Relaxed structures from a DFT study of WOF4 adsorbed on Si-terminated tetragonal WSi2(112) precovered with 6.4 Cl per nm²

They can include metastable forms and reference structures, such as a clean host or a free molecule. Learned potentials proposed many of the starting structures, and made any amorphous part.

A slab (Cl8F4OSi60W25), relaxed in rev-vdW-DF2 with the first 48 atoms held:
98
Lattice="12.8777 0 0 -3.2607 9.6582 0 0 0 27.5" pbc="T T F"
Si 3.079 3.092 6
Si 9.518 3.092 6
Si -0.154 6.311 6
Si 6.285 6.311 6
Si 3.051 9.531 6
Si 9.49 9.531 6
Si 5.51 2.3 6.67
Si 11.949 2.3 6.67
Si 2.276 5.519 6.67
Si 8.715 5.519 6.67
Si -0.957 8.739 6.67
Si 5.482 8.739 6.67
W 1.479 1.485 7.322
W 7.918 1.485 7.322
W 4.685 4.705 7.322
W 11.124 4.705 7.322
W 1.451 7.924 7.322
W 7.89 7.924 7.322
Si 3.887 0.671 7.973
Si 10.326 0.671 7.973
Si 0.654 3.89 7.973
Si 7.093 3.89 7.973
Si 3.86 7.109 7.973
Si 10.299 7.109 7.973
Si 3.085 3.098 8.643
Si 9.524 3.098 8.643
Si -0.148 6.317 8.643
Si 6.29 6.317 8.643
Si 3.057 9.537 8.643
Si 9.496 9.537 8.643
W 5.493 2.283 9.294
W 11.932 2.283 9.294
W 2.26 5.503 9.294
W 8.699 5.503 9.294
W -0.973 8.722 9.294
W 5.465 8.722 9.294
Si 1.462 1.468 9.946
Si 7.901 1.468 9.946
Si 4.668 4.688 9.946
Si 11.107 4.688 9.946
Si 1.435 7.907 9.946
Si 7.874 7.907 9.946
Si 3.893 0.676 10.616
Si 10.332 0.676 10.616
Si 0.66 3.896 10.616
Si 7.099 3.896 10.616
Si 3.866 7.115 10.616
Si 10.304 7.115 10.616
W 3.069 3.09 11.252
W 9.509 3.091 11.259
W -0.142 6.304 11.255
W 6.295 6.308 11.255
W 3.043 9.533 11.28
W 9.482 9.531 11.272
Si 2.272 5.518 11.878
Si 8.711 5.519 11.871
Si -0.957 8.734 11.874
Si 5.481 8.741 11.879
Si 5.504 2.279 12.018
Si 11.942 2.279 12.023
Si 1.465 1.498 12.718
Si 7.902 1.5 12.739
Si 4.678 4.669 12.749
Si 11.126 4.661 12.747
Si 1.456 7.892 12.774
Si 7.896 7.894 12.776
W 3.885 7.115 13.128
W 10.327 7.107 13.123
W 3.867 0.669 13.175
W 10.311 0.674 13.182
W 0.708 3.951 13.177
W 7.14 3.958 13.174
Si 3.085 3.05 13.833
Si -0.17 6.265 13.834
Si 6.264 6.277 13.831
Si 9.634 9.428 13.833
Si 9.523 3.046 13.853
Si 3.175 9.441 13.857
Si 2.537 5.418 14.484
Si 8.963 5.418 14.453
Si -0.751 8.602 14.512
Si 5.673 8.626 14.521
Si 5.127 1.321 15.15
Si 11.616 1.268 15.159
Cl 6.288 3.163 15.431
Cl -0.086 3.103 15.459
Cl 2.457 5.423 16.571
Cl 8.758 5.653 16.581
Cl -1.003 8.465 16.581
Cl 5.426 8.51 16.591
F 9.058 2.484 16.795
Cl 11.684 0.59 17.099
Cl 5.039 0.809 17.134
F 10.915 3.814 17.975
F 7.314 3.455 18.425
W 9.174 3.348 18.467
O 9.434 2.059 19.527
F 9.17 4.829 19.591

A slab (Cl8F4OSi60W25), relaxed in rev-vdW-DF2 with the first 48 atoms held:
98
Lattice="12.8777 0 0 -3.2607 9.6582 0 0 0 27.5" pbc="T T F"
Si 3.079 3.092 6
Si 9.518 3.092 6
Si -0.154 6.311 6
Si 6.285 6.311 6
Si 3.051 9.531 6
Si 9.49 9.531 6
Si 5.51 2.3 6.67
Si 11.949 2.3 6.67
Si 2.276 5.519 6.67
Si 8.715 5.519 6.67
Si -0.957 8.739 6.67
Si 5.482 8.739 6.67
W 1.479 1.485 7.322
W 7.918 1.485 7.322
W 4.685 4.705 7.322
W 11.124 4.705 7.322
W 1.451 7.924 7.322
W 7.89 7.924 7.322
Si 3.887 0.671 7.973
Si 10.326 0.671 7.973
Si 0.654 3.89 7.973
Si 7.093 3.89 7.973
Si 3.86 7.109 7.973
Si 10.299 7.109 7.973
Si 3.085 3.098 8.643
Si 9.524 3.098 8.643
Si -0.148 6.317 8.643
Si 6.29 6.317 8.643
Si 3.057 9.537 8.643
Si 9.496 9.537 8.643
W 5.493 2.283 9.294
W 11.932 2.283 9.294
W 2.26 5.503 9.294
W 8.699 5.503 9.294
W -0.973 8.722 9.294
W 5.465 8.722 9.294
Si 1.462 1.468 9.946
Si 7.901 1.468 9.946
Si 4.668 4.688 9.946
Si 11.107 4.688 9.946
Si 1.435 7.907 9.946
Si 7.874 7.907 9.946
Si 3.893 0.676 10.616
Si 10.332 0.676 10.616
Si 0.66 3.896 10.616
Si 7.099 3.896 10.616
Si 3.866 7.115 10.616
Si 10.304 7.115 10.616
W 3.044 9.522 11.246
W 3.077 3.088 11.27
W 9.507 3.088 11.252
W -0.148 6.313 11.251
W 6.287 6.309 11.255
W 9.482 9.538 11.28
Si 2.279 5.512 11.87
Si 8.71 5.519 11.88
Si -0.968 8.751 11.876
Si 5.471 8.751 11.873
Si 5.511 2.277 12.021
Si 11.943 2.284 12.019
Si 1.474 1.508 12.738
Si 4.702 4.705 12.709
Si 11.107 4.662 12.746
Si 1.438 7.904 12.746
Si 7.864 1.466 12.826
Si 7.887 7.899 12.782
W 3.87 7.133 13.132
W 10.322 7.119 13.132
W 3.904 0.646 13.181
W 10.315 0.673 13.184
W 0.695 3.966 13.177
W 7.146 3.955 13.178
Si 9.52 3.054 13.835
Si 3.032 3.214 13.817
Si -0.2 6.296 13.815
Si 6.253 6.278 13.832
Si 9.624 9.45 13.851
Si 3.059 9.497 13.868
Si 8.965 5.43 14.49
Si 2.238 5.725 14.486
Si -0.759 8.64 14.525
Si 5.621 8.647 14.471
Si 11.586 1.32 15.16
Si 4.487 1.93 15.174
Cl -0.111 3.152 15.461
Cl 6.274 3.18 15.462
Cl 8.87 5.428 16.578
Cl 2.212 5.681 16.57
Cl 5.62 8.207 16.599
Cl -0.901 8.458 16.598
F 6.287 0.175 16.84
F 8.438 1.591 17.008
Cl 11.586 0.728 17.126
Cl 3.762 2.014 17.096
W 7.517 0.512 18.236
F 3.676 8.573 18.993
O 6.674 1.67 19.135
F 9.098 0.339 19.198

A slab (Cl8F4OSi60W25), relaxed in rev-vdW-DF2 with the first 48 atoms held:
98
Lattice="12.8777 0 0 -3.2607 9.6582 0 0 0 27.5" pbc="T T F"
Si 3.079 3.092 6
Si 9.518 3.092 6
Si -0.154 6.311 6
Si 6.285 6.311 6
Si 3.051 9.531 6
Si 9.49 9.531 6
Si 5.51 2.3 6.67
Si 11.949 2.3 6.67
Si 2.276 5.519 6.67
Si 8.715 5.519 6.67
Si -0.957 8.739 6.67
Si 5.482 8.739 6.67
W 1.479 1.485 7.322
W 7.918 1.485 7.322
W 4.685 4.705 7.322
W 11.124 4.705 7.322
W 1.451 7.924 7.322
W 7.89 7.924 7.322
Si 3.887 0.671 7.973
Si 10.326 0.671 7.973
Si 0.654 3.89 7.973
Si 7.093 3.89 7.973
Si 3.86 7.109 7.973
Si 10.299 7.109 7.973
Si 3.085 3.098 8.643
Si 9.524 3.098 8.643
Si -0.148 6.317 8.643
Si 6.29 6.317 8.643
Si 3.057 9.537 8.643
Si 9.496 9.537 8.643
W 5.493 2.283 9.294
W 11.932 2.283 9.294
W 2.26 5.503 9.294
W 8.699 5.503 9.294
W -0.973 8.722 9.294
W 5.465 8.722 9.294
Si 1.462 1.468 9.946
Si 7.901 1.468 9.946
Si 4.668 4.688 9.946
Si 11.107 4.688 9.946
Si 1.435 7.907 9.946
Si 7.874 7.907 9.946
Si 3.893 0.676 10.616
Si 10.332 0.676 10.616
Si 0.66 3.896 10.616
Si 7.099 3.896 10.616
Si 3.866 7.115 10.616
Si 10.304 7.115 10.616
W 9.483 9.522 11.246
W 3.068 3.088 11.252
W 9.516 3.088 11.27
W -0.152 6.309 11.255
W 6.291 6.313 11.251
W 3.043 9.538 11.28
Si 2.271 5.519 11.88
Si 8.717 5.512 11.87
Si -0.967 8.751 11.873
Si 5.471 8.751 11.876
Si 5.504 2.284 12.018
Si 11.95 2.277 12.021
Si 7.913 1.508 12.738
Si 4.668 4.662 12.746
Si 11.14 4.705 12.709
Si 7.877 7.904 12.746
Si 1.425 1.466 12.826
Si 1.448 7.899 12.782
W 3.883 7.119 13.132
W 10.309 7.133 13.132
W 10.343 0.646 13.181
W 3.876 0.673 13.184
W 0.707 3.955 13.178
W 7.134 3.966 13.177
Si 3.081 3.054 13.835
Si 9.471 3.214 13.818
Si -0.186 6.278 13.832
Si 6.238 6.296 13.815
Si 3.185 9.449 13.85
Si 9.497 9.497 13.868
Si 2.526 5.43 14.49
Si 8.676 5.725 14.486
Si -0.819 8.648 14.471
Si 5.68 8.641 14.525
Si 5.148 1.319 15.16
Si 10.926 1.929 15.175
Cl -0.166 3.181 15.462
Cl 6.327 3.151 15.461
Cl 2.432 5.428 16.578
Cl 8.649 5.682 16.57
Cl -0.82 8.207 16.599
Cl 5.536 8.459 16.597
F 12.729 0.179 16.835
F 2.007 1.591 16.994
Cl 5.149 0.726 17.125
Cl 10.2 2.014 17.097
W 1.083 0.522 18.228
F -2.761 8.588 18.995
O 0.243 1.687 19.12
F 2.664 0.352 19.192

A slab (Cl8F4OSi60W25), relaxed in rev-vdW-DF2 with the first 48 atoms held:
98
Lattice="12.8777 0 0 -3.2607 9.6582 0 0 0 27.5" pbc="T T F"
Si 3.079 3.092 6
Si 9.518 3.092 6
Si -0.154 6.311 6
Si 6.285 6.311 6
Si 3.051 9.531 6
Si 9.49 9.531 6
Si 5.51 2.3 6.67
Si 11.949 2.3 6.67
Si 2.276 5.519 6.67
Si 8.715 5.519 6.67
Si -0.957 8.739 6.67
Si 5.482 8.739 6.67
W 1.479 1.485 7.322
W 7.918 1.485 7.322
W 4.685 4.705 7.322
W 11.124 4.705 7.322
W 1.451 7.924 7.322
W 7.89 7.924 7.322
Si 3.887 0.671 7.973
Si 10.326 0.671 7.973
Si 0.654 3.89 7.973
Si 7.093 3.89 7.973
Si 3.86 7.109 7.973
Si 10.299 7.109 7.973
Si 3.085 3.098 8.643
Si 9.524 3.098 8.643
Si -0.148 6.317 8.643
Si 6.29 6.317 8.643
Si 3.057 9.537 8.643
Si 9.496 9.537 8.643
W 5.493 2.283 9.294
W 11.932 2.283 9.294
W 2.26 5.503 9.294
W 8.699 5.503 9.294
W -0.973 8.722 9.294
W 5.465 8.722 9.294
Si 1.462 1.468 9.946
Si 7.901 1.468 9.946
Si 4.668 4.688 9.946
Si 11.107 4.688 9.946
Si 1.435 7.907 9.946
Si 7.874 7.907 9.946
Si 3.893 0.676 10.616
Si 10.332 0.676 10.616
Si 0.66 3.896 10.616
Si 7.099 3.896 10.616
Si 3.866 7.115 10.616
Si 10.304 7.115 10.616
W 3.07 3.085 11.234
W 9.51 3.091 11.255
W -0.143 6.306 11.269
W 6.296 6.306 11.254
W 3.04 9.534 11.283
W 9.479 9.534 11.272
Si 2.27 5.518 11.888
Si 8.716 5.516 11.875
Si -0.96 8.734 11.871
Si 5.475 8.737 11.879
Si 5.508 2.281 12.013
Si 11.942 2.29 12.021
Si 1.453 1.489 12.712
Si 7.897 1.495 12.732
Si 4.682 4.66 12.746
Si 11.129 4.672 12.78
Si 1.466 7.891 12.768
Si 7.888 7.891 12.769
W 3.891 7.113 13.13
W 10.317 7.119 13.127
W 3.866 0.672 13.17
W 10.304 0.672 13.175
W 0.722 3.952 13.188
W 7.149 3.957 13.173
Si 3.091 3.02 13.793
Si 9.528 3.064 13.836
Si 6.271 6.276 13.832
Si 9.583 9.442 13.838
Si -0.167 6.277 13.874
Si 3.162 9.435 13.872
Si 2.686 5.323 14.501
Si 8.938 5.453 14.485
Si 5.671 8.617 14.515
Si -0.821 8.651 14.475
Si 5.113 1.348 15.147
Si 11.555 1.335 15.149
Cl 6.352 3.14 15.439
Cl -0.053 3.094 15.452
Cl 2.926 4.987 16.558
Cl 8.839 5.471 16.569
Cl 5.417 8.473 16.584
Cl -1.346 8.832 16.571
F -0.578 5.823 16.783
F 1.345 7.505 17.034
Cl 11.417 0.835 17.134
Cl 4.891 0.959 17.145
W 0.031 6.885 18.217
F -1.697 6.78 18.905
O 0.87 5.746 19.142
F 0.278 8.442 19.209

A slab (Cl8F4OSi60W25), relaxed in rev-vdW-DF2 with the first 48 atoms held:
98
Lattice="12.8777 0 0 -3.2607 9.6582 0 0 0 27.5" pbc="T T F"
Si 3.079 3.092 6
Si 9.518 3.092 6
Si -0.154 6.311 6
Si 6.285 6.311 6
Si 3.051 9.531 6
Si 9.49 9.531 6
Si 5.51 2.3 6.67
Si 11.949 2.3 6.67
Si 2.276 5.519 6.67
Si 8.715 5.519 6.67
Si -0.957 8.739 6.67
Si 5.482 8.739 6.67
W 1.479 1.485 7.322
W 7.918 1.485 7.322
W 4.685 4.705 7.322
W 11.124 4.705 7.322
W 1.451 7.924 7.322
W 7.89 7.924 7.322
Si 3.887 0.671 7.973
Si 10.326 0.671 7.973
Si 0.654 3.89 7.973
Si 7.093 3.89 7.973
Si 3.86 7.109 7.973
Si 10.299 7.109 7.973
Si 3.085 3.098 8.643
Si 9.524 3.098 8.643
Si -0.148 6.317 8.643
Si 6.29 6.317 8.643
Si 3.057 9.537 8.643
Si 9.496 9.537 8.643
W 5.493 2.283 9.294
W 11.932 2.283 9.294
W 2.26 5.503 9.294
W 8.699 5.503 9.294
W -0.973 8.722 9.294
W 5.465 8.722 9.294
Si 1.462 1.468 9.946
Si 7.901 1.468 9.946
Si 4.668 4.688 9.946
Si 11.107 4.688 9.946
Si 1.435 7.907 9.946
Si 7.874 7.907 9.946
Si 3.893 0.676 10.616
Si 10.332 0.676 10.616
Si 0.66 3.896 10.616
Si 7.099 3.896 10.616
Si 3.866 7.115 10.616
Si 10.304 7.115 10.616
W 3.07 3.086 11.236
W 9.511 3.091 11.254
W -0.144 6.305 11.266
W 6.295 6.306 11.254
W 3.041 9.533 11.286
W 9.479 9.534 11.272
Si 2.269 5.522 11.882
Si 8.716 5.517 11.874
Si -0.959 8.733 11.877
Si 5.475 8.738 11.879
Si 5.508 2.279 12.015
Si 11.943 2.289 12.021
Si 1.451 1.488 12.718
Si 7.896 1.492 12.736
Si 4.687 4.662 12.735
Si 11.129 4.673 12.773
Si 1.462 7.891 12.779
Si 7.888 7.892 12.773
W 3.892 7.115 13.133
W 10.318 7.12 13.127
W 3.866 0.669 13.168
W 10.307 0.672 13.174
W 0.722 3.955 13.189
W 7.149 3.955 13.173
Si 3.092 3.015 13.791
Si 9.529 3.062 13.832
Si 6.272 6.276 13.833
Si 9.586 9.443 13.841
Si -0.172 6.283 13.866
Si 3.159 9.438 13.881
Si 2.685 5.313 14.467
Si 8.944 5.446 14.481
Si 5.672 8.621 14.517
Si -0.823 8.666 14.509
Si 11.558 1.339 15.15
Si 5.086 1.354 15.155
Cl 6.356 3.132 15.434
Cl -0.076 3.12 15.455
Cl 3.001 4.871 16.576
Cl 8.873 5.456 16.568
F 1.822 7.676 16.567
Cl 5.437 8.469 16.584
Cl -1.256 8.728 16.552
Cl 11.431 0.835 17.134
Cl 4.804 1.051 17.163
F 0.134 5.852 17.208
W 1.487 6.737 18.166
F 3.228 7.149 18.683
O 0.601 7.855 19.073
F 1.55 5.257 19.293
